NaHg (Pm3̄m, #221), 4 GPa / LAK (remark: doubtful: it includes the strain energy of another functional's geometry) / enthalpy with the Pmma phase taken as zero -22.45 meV atom⁻¹